We ran hybrid DFT (HSE06) on a neutral vacant O site (Va_O) (next to 2 Sc) in Ba3O9Sc2Zr in P-3m1, no. 164 (30-atom supercell, referenced to the pure elements) (remark: doubtful: it includes the strain energy of another functional's geometry) and found that its ΔE_f is -1.84 eV.
We ran PET-OMat-S (machine-learned potential) on a neutral Cd vacancy (site 2 of 4) in MgCd2S3 in Cm (36-atom cell, from the pure elements) and found that its ΔE_f is 3.99 eV.
We ran PET-OMat-S (machine-learned potential) on a neutral Cr-on-Si antisite defect (Cr_Si) in Cr5MnSi2 in P-4m2, no. 115 (32-atom supercell, referenced to the pure elements) and found that its ΔE_f is 1.64 eV.
When a neutral Cu-on-Ge antisite defect (Cu_Ge) (site 1 of 3) in Cu3GaGe4La2 in P-4m2, no. 115 (30-atom supercell, referenced to the pure elements) is calculated with DFT (r2SCAN), the ΔE_f is 0.56 eV.
When a neutral vacant Sc site (Va_Sc) (8-fold site) in Cu2MgPtSc4 in R-3m, no. 166 (32-atom supercell, referenced to the pure elements) is calculated with DFT-PBEsol, the ΔE_f is 1.57 eV.
We ran DFT-PBEsol on neutral interstitial Ga (Ga_i) in Al2GaP2Sb in Cm, no. 8 (54-atom supercell, referenced to the pure elements) (remark: doubtful) and found that its ΔE_f is 2.27 eV.
We ran hybrid DFT (HSE06) on a neutral vacant W site (Va_W) in AlCr4W in F-43m, no. 216 (24-atom supercell, referenced to the pure elements) (remark: doubtful: it includes the strain energy of another functional's geometry) and found that its ΔE_f is 5.25 eV.
We ran r2SCAN-L on a neutral Pb vacancy in MgPb2S3 in Immm (30-atom cell, from the pure elements) (remark: doubtful: it includes the strain energy of another functional's geometry) and found that its ΔE_f is 2.19 eV.
We ran PET-OMat-S (machine-learned potential) on a neutral W-on-vanadium antisite defect (W_V) (site 2 of 6) in MoV14W in Cmmm, no. 65 (32-atom supercell, referenced to the pure elements) and found that its ΔE_f is -0.14 eV.
We ran MACE-MPA-0 (machine-learned potential) on neutral interstitial Te (Te_i) in Pb4S3Te in Pm, no. 6 (32-atom supercell, referenced to the pure elements) (remark: doubtful: it includes the strain energy of another functional's geometry) and found that its ΔE_f is 1.97 eV.
We ran DFT-PBEsol on a neutral vacant Ni site (Va_Ni) in CaFe2Ni3 in P6/mmm, no. 191 (36-atom supercell, referenced to the pure elements) and found that its ΔE_f is 1.99 eV.
We ran DFT (LDA) on a neutral Ca-on-In antisite defect (Ca_In) in BiCa2InN in P4/mmm, no. 123 (30-atom supercell, referenced to the pure elements) (remark: doubtful: it includes the strain energy of another functional's geometry) and found that its ΔE_f is -2.18 eV.
We ran DFT-PBEsol on a neutral P-on-In antisite (site 1 of 2) in In2GaP3 in Pmn21 (24-atom cell, from the pure elements) and found that its ΔE_f is 2.10 eV.
We ran hybrid DFT (HSE06) on a neutral vacant N site (Va_N) (site 2 of 2) in CN4Ti5 in I4/mmm, no. 139 (50-atom supercell, referenced to the pure elements) (remark: doubtful: it includes the strain energy of another functional's geometry) and found that its ΔE_f is 2.63 eV.
We ran DFT (r2SCAN) on neutral H at an interstitial site (H_i) in Ag2Cr3S8Ta in P2/m, no. 10 (28-atom supercell, referenced to the pure elements) (remark: not the ground state) and found that its ΔE_f is 2.25 eV.
When a neutral vacant Li site (Va_Li) in F6Li2V in P4_2/mnm, no. 136 (36-atom supercell, referenced to the pure elements) is calculated with DFT-PBEsol, the ΔE_f is 3.80 eV.
When a neutral Ni-on-Cu antisite defect (Ni_Cu) in Al2CuNi2 in R3m, no. 160 (35-atom supercell, referenced to the pure elements) is calculated with DFT (LDA) (remark: doubtful: it includes the strain energy of another functional's geometry), the ΔE_f is -0.16 eV.
When a neutral Al-on-Cu antisite defect (Al_Cu) (11-fold site) in Al2Cu3Ti in P6_3/mmc, no. 194 (48-atom supercell, referenced to the pure elements) is calculated with MACE-MPA-0 (machine-learned potential), the ΔE_f is 0.35 eV.
We ran hybrid DFT (HSE06) on a neutral Te vacancy in La5InTe4 in I4/m (30-atom cell, from the pure elements) (remark: doubtful: it includes the strain energy of another functional's geometry) and found that its ΔE_f is 4.42 eV.
We ran DFT-PBEsol on neutral interstitial Zn (Zn_i) in AgMg4SrZn2 in R-3m, no. 166 (32-atom supercell, referenced to the pure elements) and found that its ΔE_f is -0.50 eV.
We ran hybrid DFT (HSE06) on a neutral vacant Pd site (Va_Pd) (site 3 of 3) in Ba2Pd4ScSn3 in P-4m2, no. 115 (30-atom supercell, referenced to the pure elements) (remark: doubtful: it includes the strain energy of another functional's geometry) and found that its ΔE_f is 2.15 eV.
We ran r2SCAN+rVV10 on neutral interstitial W (W_i) in MoSe2Te6W3 in P3m1, no. 156 (36-atom supercell, referenced to the pure elements) (remark: doubtful: the cells may differ in a second way, such as a distortion that only some of them made, so their differences needn't come from the stated change) and found that its ΔE_f is 3.53 eV.
When a neutral vacant In site (Va_In) (site 2 of 3) in GaIn2N3 in P-4m2, no. 115 (48-atom supercell, referenced to the pure elements) is calculated with MACE-MPA-0+D3(BJ) (machine-learned potential), the ΔE_f is 5.24 eV.
When a neutral V-on-Mo antisite in V2MoCr in Fm-3m (32-atom cell, from the pure elements) is calculated with hybrid DFT (HSE06) (remark: doubtful: it includes the strain energy of another functional's geometry), the ΔE_f is 0.26 eV.
When a neutral N vacancy (site 2 of 3) in Ta4Nb4CN3 in P3m1 (48-atom cell, from the pure elements) is calculated with DFT (r2SCAN), the ΔE_f is 3.23 eV.
We ran DFT (r2SCAN) on a neutral Nb vacancy in NbWRuCo5 in Pmm2 (32-atom cell, from the pure elements) and found that its ΔE_f is 4.22 eV.
We ran DFT-PBEsol on a neutral N vacancy (site 2 of 4) in In3AlN4 in Pc (32-atom cell, from the pure elements) and found that its ΔE_f is 1.90 eV.
When a neutral Pt vacancy (site 4 of 4) in CoPt9Cu2 in P4/mmm (48-atom cell, from the pure elements) is calculated with DFT-PBEsol, the ΔE_f is 1.68 eV.
We ran hybrid DFT (HSE06) on a neutral vacant Te site (Va_Te) (site 2 of 3) in Cd2Hg2STe3 in Pmm2, no. 25 (32-atom supercell, referenced to the pure elements) (remark: doubtful: it includes the strain energy of another functional's geometry) and found that its ΔE_f is 1.73 eV.
When a neutral Cl interstitial in Cd3AsCl2Br in Pm (28-atom cell, from the pure elements) is calculated with MS0 (remark: doubtful: it includes the strain energy of another functional's geometry), the ΔE_f is -0.35 eV.
We ran hybrid DFT (HSE06) on a neutral vacant C site (Va_C) (site 3 of 4) in C4Ge7Si3 in Cm, no. 8 (42-atom supercell, referenced to the pure elements) (remark: doubtful: it includes the strain energy of another functional's geometry) and found that its ΔE_f is 0.72 eV.
When a neutral P-on-Al antisite defect (P_Al) (site 2 of 2) in Al2GaIn3P6 in Cm, no. 8 (36-atom supercell, referenced to the pure elements) is calculated with DFT-PBEsol, the ΔE_f is 2.84 eV.